pristine (001) facet of m-HfO₂, surface Hf atom (bonded to 5 O, and to 2 F of the adsorbate; 1.1 Å below the adsorbate-free surface's top heavy atom) beside reacted NF3 (split into N (on O) and 3 × F (on Hf)), at a coverage of 0.95/nm² / HSE06 ΔSCF on r²SCAN+rVV10 geometries (remark: its lab check passed, but had no case like this; the surface is metastable, as it has a lower form; its calibration, in a metal, may not carry over; other products may be lower; less sure for a transition metal in a compound) / Hf 4f7/2 core-level binding energy (CLBE, from the surface's pre-adsorption vacuum level, aligned to one measured peak): 22.54 eV